Simulation summary

Formula; Symmetry; Case; Method; Remark; E_form [eV]
YC; C2/m; neutral Y vacancy (5-fold site), 24-atom cell, C-rich; GGA-PBEsol; -; 3.2
Ni6In2N; P4/mmm, #123; H_i⁰, 36-atom supercell, referenced to the pure elements; rVV10; doubtful: it includes the strain energy of another functional's geometry; -0.2
Fr2NbF6; P-3m1, #164; Fr_i⁰, 27-atom supercell, referenced to the pure elements; rMS-RPBEl; doubtful: it includes the strain energy of another functional's geometry; 3.8
TiAgAl2; P4/mmm, #123; Ti_Al⁰, 32-atom supercell, referenced to the pure elements; r²SCAN; -; 0.6
ordered Mg0.5Zn0.5O; P-421m, #113; Va_Mg⁰ (site 2 of 2), 32-atom supercell, referenced to the pure elements; HSE; -; 8.6
Y3Pd2Si3; P21/m, #11; Va_Pd⁰, 32-atom supercell, referenced to the pure elements; DFT-LDA; doubtful: it includes the strain energy of another functional's geometry; 2.8
Ga6N5Sb; Pm; neutral Cu interstitial, 24-atom cell, from the pure elements; GGA-PBEsol; -; 2.5
Rh2Ni5Al7; P2/m, #10; Al_Ni⁰ (site 2 of 3), 28-atom supercell, referenced to the pure elements; LAK; doubtful: it includes the strain energy of another functional's geometry; 1.4
YbRu2Ge2; I4/mmm; neutral Ge vacancy, 25-atom cell, from the pure elements; HSE; doubtful: it includes the strain energy of another functional's geometry; 4.4
KSrBrI2; Cmcm, #63; Sr_I⁰, 30-atom supercell, referenced to the pure elements; vdW-DF2; doubtful: it includes the strain energy of another functional's geometry; 5.3
SnSi5CGe5; Pmm2, #25; C_Sn⁰, 48-atom supercell, referenced to the pure elements; PET-MAD-S 1.6 (machine-learned potential); -; 1.6
CaB12Sn; Fm-3m, #225; Sn_i⁰, 56-atom supercell, referenced to the pure elements; HSE; doubtful: it includes the strain energy of another functional's geometry; 6.0
potassium tetrafluoromanganate(III) (KMnF4); P21/c, #14; K_i⁰, 24-atom supercell, referenced to the pure elements; r²SCAN; doubtful; -0.6
TiNiSi4; C2/m, #12; Ni_Ti⁰, 36-atom supercell, referenced to the pure elements; BEEF-vdW; doubtful: it includes the strain energy of another functional's geometry; 1.8
HfZr2Ti2N5; Immm; neutral Ti-on-Zr antisite, 50-atom cell, from the pure elements; r²SCAN; -; 0.1
Sr2AuZn4Sn3; P-4m2, #115; Va_Sr⁰, 30-atom supercell, referenced to the pure elements; PET-OMat-S (machine-learned potential); -; 2.5